Computed values

- proton-transfer transition state of the gas-phase ligand exchange HfI4 + (CH3)2NNH2 → Hf(CH3N(CH3)NH)I3 + HI, elementary reaction 1 of 2 in the spin-singlet route: ωB97X-D3(BJ) r_H–I (bond formed during the reaction) 2.18 angstrom, Mayer bond order of the H–I bond formed in the reaction 0.44